Computed values

Crystal; Space group; Method; Remark; Highest zone-center phonon [cm-1]
Al7P5As2; R3m; PBEsol; without LO-TO splitting; 470